A Ga atom (bonded to 5 O at 1.82 to 2.10 Å) in amorphous oxide with a metal composition of In:Ga:Zn = 2:3:1 (no defects, quench #3) was studied in r2SCAN with semicore states (remark: such values missed their lab check; a learned potential made the glass), where its ⁷¹Ga NMR quadrupolar coupling parameter C_Q equals 18.0 MHz.
A Ga atom (bonded to 4 O at 1.81 to 1.96 Å) in amorphous Ga-Zn oxide (Ga:Zn = 5:1) (defect-free, quenched sample 5) was studied in LAK on r2SCAN geometries (remark: such values missed their lab check; a learned potential made the glass), where its ⁷¹Ga NMR quadrupolar coupling parameter C_Q equals -19.2 MHz.
Within HSE06 on r2SCAN geometries, a Ga atom (bonded to 5 O; 3.81 Å from the defect) at interstitial H (charge -1; as a hydroxyl; nearest metals Ga at 2.5 Å, In at 2.7 Å, In at 3.0 Å, Ga at 3.1 Å and Zn at 3.1 Å) in amorphous oxide with a metal composition of In:Ga:Zn = 1:2:1 (remark: such values missed their lab check; a learned potential made the glass; it may ionize in a larger cell; metals trap two of the electrons, and in HSE06 such forms are almost never as stable as charge +1) is found to have a ⁷¹Ga NMR quadrupolar coupling parameter C_Q of 14.7 MHz.
A Ga atom (bonded to 4 O; 3.54 Å from the defect) at interstitial H (charge -1; as a hydroxyl; nearest metals Ga at 2.5 Å, Ga at 2.6 Å, In at 2.9 Å, In at 3.1 Å and Ga at 3.3 Å) in amorphous In-Ga mixed oxide with a molar In-to-Ga ratio of 1:2 was studied in DFT (r2SCAN) (remark: such values missed their lab check; a learned potential made the glass; it may ionize in a larger cell; metals trap two of the electrons, and in HSE06 such forms are almost never as stable as charge +1), where its ⁷¹Ga NMR quadrupolar coupling parameter C_Q equals 14.2 MHz and its asymmetry parameter η of the electric field gradient tensor equals 0.88.
Within LAK on r2SCAN geometries, a Ga atom (bonded to 4 O; 3.95 Å from the defect) at interstitial H (charge -1; as H on metal; nearest metals Zn at 1.7 Å, Zn at 1.7 Å, Ga at 2.6 Å, Ga at 3.0 Å and Zn at 3.4 Å) in amorphous Ga-Zn mixed oxide with a molar Ga-to-Zn ratio of 1:1 (remark: such values missed their lab check; a learned potential made the glass; the structure isn't a minimum in HSE06; usually not the lowest form at this charge) is found to have a ⁷¹Ga NMR quadrupolar coupling parameter C_Q of 16.3 MHz.
A Ga atom (bonded to 4 O; 3.81 Å from the defect) at interstitial H (charge -1; as H on metal; nearest metals Ga at 1.6 Å, Ga at 1.8 Å, Ga at 3.3 Å, Ga at 3.3 Å and Ga at 3.4 Å) in Ga2O3 (amorphous) was studied in HSE06 on r2SCAN geometries (remark: such values missed their lab check; a learned potential made the glass; usually not the lowest form at this charge), where its ⁷¹Ga NMR quadrupolar coupling parameter C_Q equals 13.9 MHz.
A Ga atom (bonded to 5 O; to 4 O without the defect; 3.73 Å from the defect) at interstitial H (charge +1; as a hydroxyl; nearest metals Ga at 2.3 Å, Ga at 2.6 Å, Ga at 2.8 Å, Ga at 2.8 Å and Ga at 2.8 Å) in amorphous In-Ga mixed oxide with a molar In-to-Ga ratio of 1:5 was studied in HSE06 on r2SCAN geometries (remark: such values missed their lab check; a learned potential made the glass; the sign means little, as η is near 1), where its ⁷¹Ga NMR quadrupolar coupling parameter C_Q equals -16.1 MHz.
Within LAK on r2SCAN geometries, a Ga atom (bonded to 4 O; 2.67 Å from the defect) at an O vacancy (charge +2; the missing O was bonded to 2 Ga and 1 Zn; nearest metals Zn at 2.2 Å, Ga at 2.7 Å, Ga at 3.3 Å, Ga at 3.5 Å and Zn at 3.5 Å) in amorphous Ga-Zn mixed oxide with a molar Ga-to-Zn ratio of 2:1 (remark: such values missed their lab check; a learned potential made the glass) is found to have a ⁷¹Ga NMR quadrupolar coupling parameter C_Q of -14.4 MHz.